Calculations on the Ag_Cu + O_i defect complex in cubic Cu (Fm-3m, no. 225) (108-site supercell, 4.03 Å apart, sharing 1 host neighbour, O beside 6 Cu) with PBEsol on rescaled r²SCAN geometries (remark: not checked against measurements) yield an Eb (positive if bound) of 0.004 eV.